Simulation summary

CuAlTe1.25Se0.75 [I-42d], random alloy
functional: r²SCAN+rVV10
ΔEf: -0.5 eV atom⁻¹

Tb₂SiCl₂ [No. 164], interstitial chlorine, growth conditions giving the lowest defect formation energy
functional: r²SCAN+rVV10 with HSE06 band edges
energy of defect formation with the Fermi level at the gap centre: 2.12 eV

SnCd₃Br₈ [No. 166]
functional: r²SCAN+rVV10
energy cost of exfoliation per unit area (ΔE_exf): 11.9 meV Å⁻²
exfoliation energy per atom: 57 meV/atom
exfoliation energy from a more stable stacking: 12.1 meV Å⁻²

MgCd3Te4 [P-43m], (110) surface, ending in Cd2Te2 over MgCdTe2, from the bulk band edges
functional: r²SCAN+rVV10
conduction band minimum below the vacuum level: 4.1 eV

RbYO2 [R-3m], interstitial H, in the growth that favours it most
functional: r²SCAN with HSE06 band edges
energy of defect formation with the Fermi level at the gap centre: 1.09 eV

M-Ta₃LiO₈, self-trapped hole (STH)
functional: r²SCAN
trapping energy: 0.77 eV
energy level above the valence band maximum: 2.18 eV
lattice deformation energy: 1.41 eV
hopping barrier: 0.33 eV

MnTe₂S₆ [No. 12], (100) face, S-terminated, with Te beneath, from the bulk band edges
functional: HSE
conduction band minimum below the vacuum level: 5.7 eV

wurtzite GaN [P63mc], C on N's site next to Ge on Ga's site
functional: HSE
binding energy of the complex ((C_{N}-Ge_{Ga})• from C_{N}× + Ge_{Ga}•, positive if bound): 0.35 eV
binding energy of the complex ((C_{N}-Ge_{Ga})× from C_{N}′ + Ge_{Ga}•, positive if bound): 0.98 eV

alpha-Si₃N₄ [No. 159], nitrogen-on-silicon antisite defect, on the 6c site with fractional coordinates (0.08, 0.51, 0)
functional: r²SCAN with HSE06 band edges
remark: further charges may be stable
(+/0) level relative to the valence band maximum: 1.22 eV
(+/0) level's depth below the conduction band minimum: 4.92 eV
(0/-) level relative to the valence band maximum: 3.17 eV
(0/-) level's depth below the conduction band minimum: 2.97 eV
(-/2-) level relative to the valence band maximum: 3.56 eV
(-/2-) level's depth below the conduction band minimum: 2.57 eV

Li₂Cs₂GeO₄ [No. 2], (001) face, Cs-terminated, with O beneath, from the bulk band edges
functional: r²SCAN
IP: 3.1 eV

ScCoSm₂O₆ [No. 14]
functional: r²SCAN
cell volume per atom: 12 Å3/atom

SrPt2ZnAl [I-4m2], neutral Al vacancy, Al-rich
functional: r²SCAN
formation energy without structural relaxation: 2.54 eV
change in net magnetisation: 0.0 μB

ScNi2In [Fm-3m], neutral Ni vacancy, Ni-rich
functional: r²SCAN
formation energy without structural relaxation: 0.48 eV
change in net magnetisation: 0.0 μB

ordered BeSn₀.₅Ge₀.₅P₂ [No. 82], beryllium vacancy defect, on the 2c site with fractional coordinates (0, 0.5, 0.25)
functional: HSE
remark: further charges may be stable
(2+/+) level relative to the valence band maximum: 0.42 eV
(2+/+) level's depth below the conduction band minimum: 1.21 eV
(+/2-) level relative to the valence band maximum: 0.75 eV
(+/2-) level's depth below the conduction band minimum: 0.88 eV

ordered Hf₀.₅Zr₀.₅O₂ [No. 7], defect pair of magnesium at the hafnium position and gallium at the hafnium position, compositionally ordered alloy
functional: r²SCAN
remark: the host may rearrange around Ga_Hf–Mg_Hf(0); the host may rearrange around Mg_Hf(0)
binding energy of the complex ((Ga_{Hf}-Mg_{Hf})× from Ga_{Hf}× + Mg_{Hf}×, positive if bound): 1.00 eV

Sc3Ni2Si3 [Cmcm], neutral Sc vacancy, site 4c at 0 0.14 0.25, Sc-rich
functional: r²SCAN
formation energy without structural relaxation: 3.65 eV
change in net magnetisation: 0.0 μB

ordered In₀.₇₅Al₀.₂₅P [No. 215], phosphorus-on-indium antisite defect, growth conditions giving the lowest defect formation energy
functional: r²SCAN with HSE06 band edges
defect formation energy of the +2 charge state for EF at the valence band edge: -0.22 eV
defect formation energy of the +1 charge state for EF at the valence band edge: 0.83 eV
defect formation energy of the 0 charge state for EF at the valence band edge: 2.12 eV
defect formation energy of the -1 charge state for EF at the valence band edge: 3.91 eV
defect formation energy of the -2 charge state for EF at the valence band edge: 6.10 eV

HfCa₆O₈ [No. 225], hafnium-on-calcium antisite defect
functional: DD-RSH-CAM
(2+/+) level relative to the valence band maximum: 6.45 eV
(2+/+) level's depth below the conduction band minimum: 1.32 eV

PbLi₃KO₄ [No. 2], (010) face, K-terminated, with O beneath, from the bulk band edges
functional: HSE
conduction band minimum below the vacuum level: 2.1 eV

Pt₂CeB [No. 180], (101̄1) face, CePt-terminated, with Pt beneath and, on the other side, Ce-terminated, with CePt beneath
functional: r²SCAN
average surface energy: 1.50 J m⁻²
tensile surface stress averaged over both faces and all in-plane directions: 1.7 N/m

Sr2ScGaO5 [Ima2], neutral O vacancy, site 8c at 0.14 0.07 0.47, O-rich
functional: r²SCAN
formation energy without structural relaxation: 5.30 eV
change in net magnetisation: 0.0 μB

GaAu₂Mg [No. 194], (0001) face, terminated by half a layer of Mg, with Au beneath
functional: r²SCAN
surface formation energy: 1.1 J m⁻²

C₁₆H₆O₈Zn₂ [No. 15], (110) face, O-terminated, with O and H beneath
functional: r²SCAN+rVV10
displacement of surface oxygen atoms away from the middle of the slab: -0.57 Å

AgNO₃ [No. 161], (112̄0) face, O-terminated, with O and O beneath, from the bulk band edges
functional: r²SCAN
IP: 6.9 eV